I-42d AgInS2 (110)/P-4m2 InGaAs2 (112) [zincblende (110)] interface, fit 2 by DFT-HSE06 (remark: not checked against measurements) => valence band step from the substrate to the film -0.92 eV, conduction band step from the substrate to the film -0.05 eV